Crystal, Space group, Method, Remark, net spin moment [μB per atom]
RuSc2Si2, "C2/m, no. 12", r2SCAN, -, 0.00
Li4Mn4NiAs4, P4mm, r2SCAN, -, 0.00
Li10Be2O7, P-1, PBE, -, 0.00
double perovskite Ba2YSbO6, Fm-3m, PBE, -, 0.00
MoEuO4Br, "C2/m, no. 12", r2SCAN, the magnetic order is undecided, 0.00
Na4LiB3O6, Im-3m, PBE, -, 0.00
AlAgSc2, "Fm-3m, no. 225", PBE, -, 0.00
monoclinic WZnSr2O6, -, r2SCAN, -, 0.00
Ca2SeI2, "R-3m, no. 166", r²SCAN+rVV10, -, 0.00
V2N3, P-3m1, r2SCAN, the magnetic order is undecided, 0.20
Mn6Rb3As5, "P4mm, no. 99", r²SCAN+rVV10, -, 0.00
LiI, P3m1, HSE06, -, 0.00